Computed values

| compound | symmetry | system | method | Sn isomer shift δ (vs. CaSnO₃ or SnO₂) [mm/s] | QS(Sn) [mm/s] | EFG V_zz (Sn) [×10²¹ V/m²] | electric field gradient asymmetry η at the tin nucleus |
|---|---|---|---|---|---|---|---|
| trigonal SnInBiCl₆ | P-31c | 119Sn Mössbauer effect | r2SCAN+rVV10 | 4.41 | -0.14 | 1.70 | 0.00 |
| monoclinic SnGa₅In₆ | C2/m | 119Sn Mössbauer effect | r²SCAN | 2.63 | 0.97 | -11.3 | 0.51 |